Within r2SCAN, Pd₂B [Pnnm, No. 58] (ε_[001] = +1%, uniaxial) is found to have a D(E) averaged from about 0.2 eV below to about 0.2 eV above EF of 0.262 states/eV per atom, a strain energy per atom of 0.655 meV atom⁻¹ and a uniaxial stress (tension positive) of 1.641 GPa.

Within mBEEF, Ca4ClF3At4 [I-42m] is found to have a me* of 0.32 m₀.

Ti₄ZrRh [P4/mmm, No. 123] was studied in r2SCAN, where its phonon resistivity ρph perpendicular to c at T = 300 K equals 32.54 μΩ-cm, its e-ph resistivity at 300 K (I ∥ c) equals 83.14 μΩ-cm, its electron-phonon mass enhancement parameter λ equals 0.538 and its electronic mean free path ℓ at 300 K equals 3.672 nm.

Ta₄WMoAg₂ [Amm2, No. 38] was studied in r2SCAN, where its electron-phonon mass enhancement parameter λ equals 0.566 and its electronic mean free path ℓ at 300 K equals 3.153 nm.